Calculated properties

r2SCAN predicts that ordered TaGe0.25Si1.75 (space group P3212) has a B_0 of 192 GPa.
r2SCAN gives cubic antiperovskite Mg3PN a B_0 of 100 GPa.
r2SCAN+U gives nickel stannate (NiSnO3) (space group R-3) a B_0 of 183 GPa.
r2SCAN predicts that Ba3Ge4Si2 (space group P31m) has a B_0 of 49 GPa.